decomposition of surface-bound RuO<sub>4</sub> to surface-bound RuO<sub>3</sub> and O on Ru(10-15) with 8.9 coadsorbed CO per nm², 1.35 nm² of surface per periodic cell by harmonic transition-state theory on rev-vdW-DF2 (remark: this method missed its lab check on clean surfaces' barriers; the barrier may be too high, as the path starts above the reactants' lowest state; the layer rearranges into a higher form than its reference, and a lower one may exist; the search may have missed a lower arrangement of the layer; the saddle is mainly another motion than the bond's breaking; may be too fast, as any rise to the separated fragments isn't counted) => base-10 logarithm of the reaction probability per incident gas molecule at 300 °C, if not blocked by the layer 0.0
the reaction RhF6* → RhF5* + F* on Rh(111) precovered with 6.0 CH3 per nm², 1.01 nm² cell by harmonic transition-state theory on optB88-vdW//rev-vdW-DF2 (remark: the same calculation in rev-vdW-DF2 missed its lab check on clean surfaces' barriers; the search may have missed a lower arrangement of the layer; any barrier to entering the layer is left out; may be too fast, as any rise to the separated fragments isn't counted) => base-10 logarithm of the reaction probability per incident gas molecule at 300 °C, if not blocked by the layer 0.0
reaction MoCp2Cl2* → MoCpCl2* + (Cp)* on Mo(110) precovered with 11.4 H per nm², 1.75 nm² of surface per periodic cell by harmonic transition-state theory on RPBE//rev-vdW-DF2 (remark: any barrier to entering the layer is left out; DFT didn't follow the whole path; may be too fast, as any rise to the separated fragments isn't counted) => base-10 logarithm of the reaction probability per incident gas molecule at 300 °C, if not blocked by the layer -14.2
reaction Ni(CH2CHCH2)(Cp)* → Ni(CH2CHCH)(Cp)* + H* on Al/Ni-terminated NiAl(110) precovered with 4.3 C2H5 per nm², 0.94 nm² of surface per periodic cell by harmonic transition-state theory on RPBE//rev-vdW-DF2 (remark: the layer rearranges into a higher form than its reference, and a lower one may exist; may be too fast, as any rise to the separated fragments isn't counted) => base-10 logarithm of the reaction probability per incident gas molecule at 300 °C, if not blocked by the layer -31.4
H transfer to the surface (SiH<sub>2</sub>Cl<sub>2</sub>* → SiHCl<sub>2</sub>* + H*) on the Si-terminated (112) slab of tetragonal WSi<sub>2</sub> with a preadsorbed Br layer of 6.4 atoms nm⁻², 1.24 nm² of surface per periodic cell by harmonic transition-state theory on r2SCAN+rVV10//rev-vdW-DF2 (remark: the same calculation in rev-vdW-DF2 missed its lab check on clean surfaces' barriers; the layer has a lower arrangement that the search missed; the barrier may be too high, as the path starts above the reactants' lowest state; the surface itself rearranges; the layer rearranges into a higher form than its reference, and a lower one may exist) => base-10 logarithm of the reaction probability per incident gas molecule at 300 °C, if not blocked by the layer -16.1
reaction Ru(chd)(CO)3* → Ru(cyclo[CH2CHCHCHCHCH])(CO)3* + H* on Al-terminated RuAl(100) precovered with 1.9 CH3CH(CH2)CH3 per nm², 1.61 nm² cell, chd: 1,3-cyclohexadiene by harmonic transition-state theory on RPBE//rev-vdW-DF2 (remark: any barrier to entering the layer is left out; may be too fast, as any rise to the separated fragments isn't counted) => base-10 logarithm of the reaction probability per incident gas molecule at 300 °C, if not blocked by the layer -20.7
reaction Ir(acac)(CO)2* → Ir(acac)(CO)* + CO* on Ir(211) precovered with 1.6 acac per nm², 1.82 nm² cell, acac: acetylacetonate by harmonic transition-state theory on r2SCAN+rVV10//rev-vdW-DF2 (remark: the same calculation in rev-vdW-DF2 missed its lab check on clean surfaces' barriers; the layer has a lower arrangement that the search missed; the layer rearranges into a higher form than its reference, and a lower one may exist; the search may have missed a lower arrangement of the layer; may be too fast, as any rise to the separated fragments isn't counted) => base-10 logarithm of the reaction probability per incident gas molecule at 300 °C, if not blocked by the layer 0.0
elementary step SiCl<sub>4</sub>* → SiCl<sub>3</sub>* + Cl* on the Si termination of TaSi<sub>2</sub>(10-12) at 6.5 nm⁻² I precoverage, 1.53 nm² of surface per periodic cell by harmonic transition-state theory on r2SCAN+rVV10//rev-vdW-DF2 (remark: the same calculation in rev-vdW-DF2 missed its lab check on clean surfaces' barriers; the barrier may be too high, as the path starts above the reactants' lowest state; the surface itself rearranges; the layer rearranges into a higher form than its reference, and a lower one may exist; the search may have missed a lower arrangement of the layer; DFT didn't follow the whole path; may be too fast, as any rise to the separated fragments isn't counted) => base-10 logarithm of the reaction probability per incident gas molecule at 300 °C, if not blocked by the layer -28.6
reaction Co(Me-amd)2* → Co(CH3NC(CH2)NCH3)(Me-amd)* + H* on Si-terminated CoSi2(111) precovered with 8.1 H per nm², 1.49 nm² cell, Me-amd: N,N'-dimethylacetamidinate by harmonic transition-state theory on RPBE//rev-vdW-DF2 (remark: the layer has a lower arrangement that the search missed; may be too fast, as any rise to the separated fragments isn't counted) => base-10 logarithm of the reaction probability per incident gas molecule at 300 °C, if not blocked by the layer -10.2
surface reaction SiH<sub>3</sub>Cl* → SiH<sub>3</sub>* + Cl* on the silicon-terminated (111) face of C54-phase TiSi<sub>2</sub> at an initial CH<sub>3</sub>CH(CH<sub>3</sub>)O coverage of 4.4 per nm², 1.36 nm² of surface per periodic cell by harmonic transition-state theory on RPBE//rev-vdW-DF2 (remark: the layer has a lower arrangement that the search missed; the saddle has no imaginary mode on a rigid slab; the surface itself rearranges; counts from the reactant's rearranged layer; the top may be too high, as its layer is in a higher form than the reactant's; the search may have missed a lower arrangement of the layer; further bonds break past the saddle) => base-10 logarithm of the reaction probability per incident gas molecule at 300 °C, if not blocked by the layer -19.5
reaction SiCl4* → SiCl3* + Cl* on Ni-terminated δ-Ni2Si(100) (axes b < a < c) precovered with 5.7 Cl per nm², 1.05 nm² of surface per periodic cell by harmonic transition-state theory on optB88-vdW//rev-vdW-DF2 (remark: the same calculation in rev-vdW-DF2 missed its lab check on clean surfaces' barriers; any barrier to entering the layer is left out; DFT didn't follow the whole path; may be too fast, as any rise to the separated fragments isn't counted) => base-10 logarithm of the reaction probability per incident gas molecule at 300 °C, if not blocked by the layer -4.0
reaction Cu(P(CH3)3)(Cp)* → Cu(P(CH3)3)* + (Cp)* on Al-terminated θ-CuAl2(001) precovered with 15.9 Al per nm², 1.83 nm² of surface per periodic cell by harmonic transition-state theory on rev-vdW-DF2 (remark: this method missed its lab check on clean surfaces' barriers; the saddle has no imaginary mode on a rigid slab; the saddle is mainly another motion than the bond's breaking; may be too fast, as any rise to the separated fragments isn't counted) => base-10 logarithm of the reactive sticking coefficient at 300 °C 0.0
SiH<sub>2</sub>I<sub>2</sub>* dissociation to SiH<sub>2</sub>I* and I* on the Ni/Si-terminated NiSi(111) surface at a preadsorbed Ni coverage of 7.8 nm⁻², 1.16 nm² of surface per periodic cell by harmonic transition-state theory on r2SCAN+rVV10//rev-vdW-DF2 (remark: the same calculation in rev-vdW-DF2 missed its lab check on clean surfaces' barriers; the path may rise further; only an estimate, as no saddle converged; further bonds break past the saddle) => base-10 logarithm of the reactive sticking coefficient at 300 °C 0.0
the reaction ScCp3* → Sc(cyclo[CCHCHCHCH])Cp2* + H* on Al/Sc-terminated Al3Sc(111) precovered with 2.5 CH3CH(CH2)CH3 per nm², 2.03 nm² cell by harmonic transition-state theory on RPBE//rev-vdW-DF2 (remark: any barrier to entering the layer is left out; may be too fast, as any rise to the separated fragments isn't counted) => base-10 logarithm of the reaction probability per incident gas molecule at 300 °C, if not blocked by the layer -19.3
H elimination from adsorbed CH<sub>4</sub> to adsorbed CH<sub>3</sub> on Al-terminated Al<sub>3</sub>Ti(110) already carrying 8.6 CH<sub>3</sub>/nm², 1.4 nm² of surface per periodic cell by harmonic transition-state theory on optB88-vdW//rev-vdW-DF2 (remark: the same calculation in rev-vdW-DF2 missed its lab check on clean surfaces' barriers; the layer has a lower arrangement that the search missed; the surface itself rearranges; counts from the reactant's rearranged layer; the top may be too high, as its layer is in a higher form than the reactant's; the layer is metastable) => base-10 logarithm of the reaction probability per incident gas molecule at 300 °C, if not blocked by the layer -25.6